Computed values

Q: What does r²SCAN+rVV10 give for In1 La4 N1 Sb1 (space group Cmcm, No. 63)?
A: The nearest neighbours (La–N) is 2.49 Å, the nearest neighbours (La–Sb) is 3.28 Å and the nearest neighbours (La–In) is 3.30 Å.

Task: estimate the DFT (r2SCAN) result for Al1 Ca2 Ga3 Zn4 (space group P-4m2, No. 115).
Answer: nearest neighbours (Zn–Ga) 2.46 Å, nearest neighbours (Zn–Al) 2.58 Å and nearest neighbours (Ca–Ga) 3.16 Å

Q: What does r²SCAN+rVV10 give for F12 P2 Pb1 (space group P-4m2, No. 115)?
A: The nearest neighbours (P–F) is 1.55 Å and the nearest neighbours (Pb–F) is 2.67 Å.

Task: estimate the DFT (r2SCAN) result for Ag1 Ca2 N2 Ni1 (space group Pmmm, No. 47).
Answer: nearest neighbours (Ni–N) 1.74 Å, nearest neighbours (Ag–N) 2.05 Å and nearest neighbours (Ca–N) 2.42 Å

Q: What does r²SCAN+rVV10 give for RbKSiSeS2 (space group C2/m)?
A: The nearest neighbours (Si–S) is 2.07 Å, the nearest neighbours (Si–Se) is 2.22 Å, the nearest neighbours (K–S) is 3.15 Å and the nearest neighbours (Rb–S) is 3.34 Å.

Q: What does DFT (r2SCAN) give for Cr1 Mo8 W2 (space group C2/m, No. 12)?
A: The nearest neighbours (Mo–Cr) is 2.69 Å, the nearest neighbours (Mo–Mo) is 2.70 Å and the nearest neighbours (W–W) is 2.72 Å.

Task: estimate the DFT (r2SCAN) result for Bi1 Mg4 Pt1 (space group C2/c, No. 15).
Answer: nearest neighbours (Mg–Pt) 2.64 Å and nearest neighbours (Mg–Bi) 3.01 Å

Task: estimate the r²SCAN+U+rVV10 result for Ca2 Cl8 Mn1 Sr1 (space group P2/m, No. 10).
Answer: nearest neighbours (Mn–Cl) 2.54 Å, nearest neighbours (Ca–Cl) 2.73 Å and nearest neighbours (Sr–Cl) 2.84 Å

Q: What does r²SCAN+rVV10 give for Ba3 Bi1 I3 (space group Pm-3m, No. 221)?
A: The nearest neighbours (Ba–Bi) is 3.51 Å and the nearest neighbours (Ba–I) is 3.51 Å.

Task: estimate the DFT (r2SCAN) result for Mn2Co3Zn3 (space group Pmmm).
Answer: nearest neighbours (Co–Zn) 2.54 Å and nearest neighbours (Mn–Co) 2.54 Å

Task: estimate the r²SCAN+rVV10 result for Be1 Te2 Zn1 (space group P3m1, No. 156).
Answer: nearest neighbours (Be–Te) 2.45 Å and nearest neighbours (Zn–Te) 2.59 Å

Q: What does DFT (r2SCAN) give for Ni2 Rh1 Zr5 (space group I4/mcm, No. 140)?
A: The nearest neighbours (Ni–Ni) is 2.37 Å, the nearest neighbours (Zr–Ni) is 2.57 Å and the nearest neighbours (Zr–Rh) is 2.80 Å.

Q: What does r²SCAN+rVV10 give for Rb2TbTmTe4 (space group P2/m)?
A: The nearest neighbours (Tm–Te) is 3.06 Å, the nearest neighbours (Tb–Te) is 3.10 Å and the nearest neighbours (Rb–Te) is 3.59 Å.

Task: estimate the DFT (r2SCAN) result for Ag1 Cu3 (space group Pmmn, No. 59).
Answer: nearest neighbours (Cu–Cu) 2.50 Å and nearest neighbours (Cu–Ag) 2.68 Å

Q: What does DFT (r2SCAN) give for scheelite-type sodium gadolinium tungstate (space group I-4, No. 82)?
A: The nearest neighbours (W–O) is 1.79 Å, the nearest neighbours (Gd–O) is 2.40 Å and the nearest neighbours (Na–O) is 2.47 Å.

Task: estimate the DFT (r2SCAN) result for VCo3 (space group P63/mmc).
Answer: nearest neighbours (Co–Co) 2.43 Å and nearest neighbours (V–Co) 2.45 Å

Task: estimate the DFT (r2SCAN) result for NbB (niobium monoboride) (space group Pnma, No. 62).
Answer: nearest neighbours (B–B) 1.89 Å and nearest neighbours (Nb–B) 2.40 Å

Q: What does DFT (r2SCAN) give for Au1 S4 Ti2 (space group Fd-3m, No. 227)?
A: The nearest neighbours (Au–S) is 2.41 Å and the nearest neighbours (Ti–S) is 2.46 Å.

Task: estimate the r²SCAN+U result for Cu1 F6 Fe1 (space group R-3, No. 148).
Answer: nearest neighbours (Cu–F) 1.89 Å and nearest neighbours (Fe–F) 1.92 Å

Q: What does DFT (r2SCAN) give for Ba4Au2O (space group P21/m)?
A: The nearest neighbours (Ba–O) is 2.48 Å and the nearest neighbours (Ba–Au) is 3.29 Å.

Task: estimate the DFT (r2SCAN) result for Au8 Ca1 In3 (space group R3m, No. 160).
Answer: nearest neighbours (Au–Au) 2.75 Å, nearest neighbours (Au–In) 3.10 Å and nearest neighbours (Ca–Au) 3.24 Å

Task: estimate the DFT (r2SCAN) result for Ag1 F12 Rb4 Zn3 (space group Im-3m, No. 229).
Answer: nearest neighbours (Zn–F) 1.95 Å, nearest neighbours (Ag–F) 2.22 Å and nearest neighbours (Rb–F) 2.95 Å

Task: estimate the DFT (r2SCAN) result for TlH2AsO4 (thallium dihydrogen arsenate) (space group I-42d, No. 122).
Answer: nearest neighbours (H–O) 1.20 Å, nearest neighbours (As–O) 1.70 Å and nearest neighbours (Tl–O) 2.91 Å

Task: estimate the r²SCAN+rVV10 result for C11H18Cl3N3O3 (space group Pc, No. 7).
Answer: nearest neighbours (H–N) 1.01 Å, nearest neighbours (C–H) 1.08 Å, nearest neighbours (C–O) 1.23 Å, nearest neighbours (C–C) 1.51 Å and nearest neighbours (C–Cl) 1.79 Å